Computed values

Crystal	Space group	Theory	Remark	ω_max(Γ) [cm-1]
La2NiAs	Pnma	SevenNet-0 (machine-learned potential)	without LO-TO splitting	172
LiNbIrTl	F-43m, #216	WC	without LO-TO splitting	382
CuCo3Al2	P4/mmm, #123	MACE-MPA-0 (machine-learned potential)	without LO-TO splitting	333
NbZn2Ge	P4/mmm	PET-MAD-S 1.6 (machine-learned potential)	without LO-TO splitting	237